First-principles data

Compound  System  Functional  Remark  Segregation energy from its most stable site in bulk Ru (negative if bound) [eV]
interstitial C at the asymmetric 70° grain boundary (10 -6 -4 1)/(8 -6 -2 -9) in hcp Ru  site ranked 9 of 94 from the most stable by a learned potential, 0.99 solute atoms per nm²  r2SCAN  not checked against measurements  -1.30